Simulation summary

We ran r2SCAN on a C-for-O substitution adjacent to a La-for-Hf substitution in m-hafnium dioxide (on the O site with 4 Hf neighbours at a mean 2.20 Å, net spin 0 μB at charge -1 and 1 μB at charge -2, in a metastable form at charge -1) (remark: a lower electronic state was found; such energies were too low in their lab check) and found that its classical (Franck-Condon) emission energy for radiative electron capture at charge -1 is 1.90 eV and its vertical photoionisation energy for electron release from charge state -2 is 3.46 eV.